Calculations on the breaking of the Ga-O bond in a cluster model of Ga2O3, GaF2(H2O)-OGa(OH)2(H2O), by aqueous H2O2 along a pathway that preserves the latter's O-O bond (1 M etchant, 3 more waters treated explicitly, bond from the metal to the incoming group forms first) with ωB97M-V/SMD//B3LYP-D4 (remark: this method missed its lab check; the change with temperature is unreliable; the metal has fewer neighbors than in many solids, so may react far more easily than its film; the metal may hold too few waters; ωB97M-V's barriers on metals are below measured ones; forms with a further bridge, which can be much lower, were left out) yield a Gibbs energy barrier at 80 °C (largest rise from the reactants or any minimum reached first) of 50.3 kJ/mol and a log10 of the Eyring rate per bond in s⁻¹ (80 °C, 1 mol/L of etchant) of 5.4.
Calculations on the aqueous cleavage of the Si-O bond of Si(OH)F2-OH by HF (3 further explicit waters, etchant at 1 mol/L, associative path) with ωB97M-V/SMD//B3LYP-D4 (remark: this method missed its lab check; the change with temperature is unreliable) yield a Gibbs energy barrier at 80 °C (largest rise from the reactants or any minimum reached first) of 41.5 kJ/mol and a log10 of the Eyring rate per bond in s⁻¹ (80 °C, 1 mol/L of etchant) of 6.7.
With ωB97M-V/SMD//B3LYP-D4, we obtain for the aqueous cleavage of the Ge-Ge bond of GeF3-GeH3 (a cluster model of germanium) by HF2⁻ (3 further explicit waters, etchant at 1 mol/L, associative path) (remark: this method missed its lab check; the change with temperature is unreliable; B3LYP-D4 and ωB97M-V disagree, so the saddle may be misplaced; ωB97M-V's barriers for Ge and SiGe are far above those from measured etch rates) a Gibbs energy barrier at 80 °C (largest rise from the reactants or any minimum reached first) of 139.9 kJ/mol and a log10 of the Eyring rate per bond in s⁻¹ (80 °C, 1 mol/L of etchant) of -7.8.
Calculations on Ge–Si bond oxidation in Ge(SiH3)F2-SiH3 (SiGe model cluster) by aqueous HO2⁻ (explicit solvation by 3 extra waters, 1 molar etchant, oxidation in more than one elementary step) with ωB97M-V/SMD//B3LYP-D4 (remark: this method missed its lab check; the change with temperature is unreliable; ωB97M-V's barriers for Ge and SiGe are far above those from measured etch rates) yield a Gibbs energy barrier at 80 °C (largest rise from the reactants or any minimum reached first, even off the path) of 63.3 kJ/mol and a log10 of the Eyring rate per bond in s⁻¹ (80 °C, 1 mol/L of etchant) of 3.5.
With ωB97M-V/SMD//B3LYP-D4, we obtain for the aqueous cleavage of the Si-O bond of SiF3-OSi(OH)3 (a cluster model of SiO2) by water (helped by ethylenediamine) (3 further explicit waters, etchant at 1 mol/L, associative path) (remark: this method missed its lab check; the change with temperature is unreliable) a Gibbs energy barrier at 80 °C (largest rise from the reactants or any minimum reached first) of 39.2 kJ/mol and a log10 of the Eyring rate per bond in s⁻¹ (80 °C, 1 mol/L of etchant) of 7.1.
With ωB97M-V/SMD//B3LYP-D4, we obtain for the aqueous cleavage of the Ge-H bond of Ge(OH)3-H by HF2⁻ (3 further explicit waters, etchant at 1 mol/L, associative path) (remark: this method missed its lab check; the change with temperature is unreliable; ωB97M-V's barriers for Ge and SiGe are far above those from measured etch rates) a Gibbs energy barrier at 80 °C (largest rise from the reactants or any minimum reached first) of 122.9 kJ/mol and a log10 of the Eyring rate per bond in s⁻¹ (80 °C, 1 mol/L of etchant) of -5.3.
With ωB97M-V/SMD//B3LYP-D4, we obtain for the Si–Si oxidation reaction between the HO2⁻ anion and the Si(OH)3–SiH3 molecular cluster model of silicon in water (1 further explicit water, etchant at 1 mol/L, multistep oxidation) (remark: this method missed its lab check; the change with temperature is unreliable; with so few waters the separated reactants lie too high, so the etchant seems too reactive) a Gibbs energy barrier at 80 °C (largest rise from the reactants or any minimum reached first) of 29.3 kJ/mol and a log10 of the Eyring rate per bond in s⁻¹ (80 °C, 1 mol/L of etchant) of 8.5.
Calculations on the aqueous cleavage of the Si-H bond of Si(SiH3)3-H (a cluster model of silicon) by acid hydrolysis with H3O⁺ (extra explicit H2O: 3, etchant: 1 mol/L, pathway: direct, no adduct) with ωB97M-V/SMD//B3LYP-D4 (remark: this method missed its lab check; the change with temperature is unreliable; probably too high, as the hydronium must stay beside the bond) yield a Gibbs energy barrier at 80 °C (largest rise from the reactants or any minimum reached first) of 146.5 kJ/mol, a log10 of the Eyring rate per bond in s⁻¹ (80 °C, 1 mol/L of etchant) of -8.8, a Gibbs energy barrier at 160 °C (largest rise from the reactants or any minimum reached first) of 159.9 kJ/mol and a log10 of the Eyring rate per bond in s⁻¹ (160 °C, 1 mol/L of etchant) of -6.3.